DFT results

Compound & Symmetry & Functional & Remark & Energy of formation [eV/atom] & experimental value \\
\hline
V$_8$O & P4$_2$/mnm & optB88-vdW//rev-vdW-DF2 & not checked against measurements; open d shells are described poorly without a U & -0.54 & - \\
ScCl & R$\bar{3}$m & RPBE//rev-vdW-DF2 & not checked against measurements; open d shells are described poorly without a U & -1.37 & - \\
WCl$_6$ & R$\bar{3}$ & optB88-vdW//rev-vdW-DF2 & not checked against measurements; has imaginary modes & -1.12 & formation enthalpy = -594.13 kJ/mol \\
cubic Hf3N4 & I-43d & r²SCAN+rVV10//rev-vdW-DF2 & not checked against measurements & -1.88 & - \\